Ba<sub>2</sub>V<sub>2</sub>F<sub>11</sub> (space group P3<sub>2</sub>, trigonal) by r2SCAN+U -> electron effective mass for density of states calculations 22 mₑ, effective density of states for electrons at T = 300 K 2.5e+21 per cm³, spacing of the two lowest conduction bands in the spin channel of the CBM 0.00 eV, energy separation to the opposite-spin conduction band minimum 0.90 eV, density-of-states mass m<sub>d</sub>* for holes 15 mₑ, N<sub>v</sub> at 300 K 1.5e+21 per cm³
K<sub>2</sub>VW<sub>3</sub>O<sub>12</sub> (space group C2/m, monoclinic) by r2SCAN+U -> electron effective mass for density of states calculations 1.7 mₑ, effective density of states for electrons at T = 300 K 5.7e+19 per cm³, spacing of the two lowest conduction bands in the spin channel of the CBM 0.00 eV, effective mass (holes) 22 mₑ, density-of-states mass m<sub>d</sub>* for holes 13 mₑ, N<sub>v</sub> at 300 K 1.2e+21 per cm³